Computed values

Cs₅H₄F (R3̄m) was studied in GGA-PBEsol, where its average volume per atom equals 29.5 Å^3/atom.